r2SCAN meta-GGA predicts that Ta5C4Sb2 in R-3m has a cell volume per atom of 15.1 Å3/atom.
r2SCAN+rVV10 predicts that NaCa3MgRu2Si2 in P4/nmm has a cell volume per atom of 24.9 Å3/atom.